formula, symmetry, case, method, conduction band minimum below the vacuum level [eV]
scandium platinum selenide Sc6PtSe5, "C2/m, no. 12", "(010)-oriented surface, d_slab = 11.5 Å", r²SCAN, 2.95
Pb3SnO6, R-3, "(11-20) surface, 5.9 Å film", GGA-PBEsol, 3.89